Simulation summary

Q: What does GGA-PBEsol give for a sheet of CuSnO2 (-0.8% uniaxial strain in its plane, at right angles to a shortest lattice vector) (remark: doubtful)?
A: The density of states within about 0.2 eV of the Fermi energy is 0.246 states/eV per atom.

Q: What does rigid-ion Morse (force field) give for SrCaTi2O6 (I-42m) (+1.6% biaxial strain in the (001) plane, other dimensions held)?
A: The total energy per atom referenced to zero strain is 6.599 meV atom⁻¹ and the average in-plane normal stress (+ tensile, − compressive) is 5.444 GPa.